revTPSS predicts that the (100) surface plane of orthorhombic Sr2MgSb2 (Cmc21) (t_film = 9.5 Å) (remark: doubtful: it includes the strain energy of another functional's geometry) has a specific surface energy of 0.77 J m-2.
PBEsol gives the (100) surface plane of tetragonal Hg3SeTe2 (I-4m2) (t_film = 9.1 Å) a specific surface energy of 0.17 J m-2.
HSE06 predicts that BaZn2Si2O7 (Cmcm) has a calculated band-gap energy of 5.26 eV.
MVS predicts that hexagonal YAuSi (P63mc) has an electronic density of states near the Fermi level (within about 0.2 eV) of 0.389 states/eV per atom.
MACE-MPA-0 (machine-learned potential) predicts that tetragonal Lu2NbVO8 (I-4m2) has a V/N of 13.8 A^3/atom.
PBEsol predicts that NaBGeO4 (I-4) has a V/N of 11.5 A^3/atom.
PET-OMat-S (machine-learned potential) gives trigonal Ni2AgIn2 (P-3m1) a V/N of 17.6 A^3/atom.
HSE06 gives a neutral La-site vacancy (VLa) in rhombohedral MgLa2GeO6 (R-3) (30-atom supercell, elemental reference states) (remark: doubtful: it includes the strain energy of another functional's geometry) an E_form of 14.02 eV.
HSE06+D3(BJ) gives a neutral native Se interstitial (Se_i) in monoclinic Hf3ZrSe6Te2 (P2/m) (24-atom supercell) an electronic density of states near the Fermi level (within about 0.4 eV) of 0.048 states/eV per atom.
DD-RSH-CAM predicts that In substituting for Ga (site 3 of 3) in Ga3AlNP3 (Pmm2) (1 in 12) has a calculated largest energy gap near the Fermi level of 1.569 eV and a calculated E_LUMO − E_HOMO of 1.569 eV.
LDA gives the (311) surface plane of cubic Cu3Ge (Pm-3m) (t_film = 11.0 Å) an electronic density of states near the Fermi level (within about 0.2 eV) of 0.338 states/eV per atom.
rev-vdW-DF2 gives orthorhombic InAlSe3 (Cmc21) an arithmetic mean of the Voigt and Reuss shear moduli of 13.39 GPa, a polycrystalline Young's modulus (Hill) of 35.39 GPa and a Hill-averaged Poisson ratio of 0.321.
PBEsol+SOC predicts that the (110) surface plane of monoclinic CrFeSb4 (P2/m) (t_film = 5.5 Å) has a net magnetization of 0.41 μ_B/atom.
PBEsol gives Zn-site Au (AuZn) in rhombohedral Zn2SbNi3O8 (R-3m) (1/4 substitution) (remark: not the ground state) an electronic density of states near the Fermi level (within about 0.4 eV) of 0.328 states/eV per atom, a spin polarization near EF of 75.39 %, a net spin magnetic moment per cell of 9 μ_B and a largest on-site spin moment of 1.212 μ_B.
PET-OMat-S (machine-learned potential) gives monoclinic Hf2ZrTiS8 (Pm) (remark: doubtful: it includes the strain energy of another functional's geometry) an enthalpy of formation of -1.49 eV/atom.
HISS predicts that Co-site Fe (FeCo) (site 1 of 3) in monoclinic TiRu2IrCo4 (C2/m) (1/16 substitution) (remark: doubtful: the cells may be in different spin or electronic states, so their differences needn't come from the stated change) has an electronic density of states near the Fermi level (within about 0.4 eV) of 0.329 states/eV per atom and a net spin magnetic moment per cell of 35.89 μ_B.
LDA gives Zn5SSe4 (I-4) a V/N of 21.6 A^3/atom.
PET-MAD-S 1.6 (machine-learned potential) predicts that rhombohedral Mg3RhZn8 (R3m) has an enthalpy of formation of -0.24 eV/atom.
HSE06 gives monoclinic MgCd2Zn4S7 (Cm) a calculated largest energy gap near the Fermi level of 2.931 eV and a calculated E_LUMO − E_HOMO of 2.931 eV.
HSE06+D3 gives a two-dimensional crystal of monoclinic ZrICl (C2/m) (layer number N = 1) an energy of cleavage of 0.21 J m-2.
HSE06 predicts that the (110) surface plane of monoclinic LuTaO4 (C2/m) (t_film = 11.3 Å) has a calculated band-gap energy of 5.74 eV.
HSE03 predicts that the (100) surface plane of tetragonal Pd3Ni (I4/mmm) (t_film = 5.7 Å) has an E_vac − EF of 4.80 eV.
HSE06 predicts that the (100) surface of CaTiF6 (C2/m) (12.3 Å film) has an average distance from each atom to its closest neighbor of 1.903 Å, a film thickness t from the outermost nuclear positions of 11.96 Å and a separation of the closest pair of atoms of 1.769 Å.
HSEsol gives the (100) surface plane of tetragonal BaAg4Sb2 (P42/mnm) (t_film = 12.7 Å) an electronic density of states near the Fermi level (within about 0.2 eV) of 0.231 states/eV per atom.